{"formula": "Pt3TeSSe4", "case": "two-dimensional structure", "xc": "DFT-PBEsol", "remark": "doubtful", "electron affinity [eV]": 4.62}
{"formula": "CuPt-ordered InGaAs2", "case": "(11-20) surface, 4.2 Å film", "xc": "DFT-r2SCAN", "electron affinity [eV]": 3.60}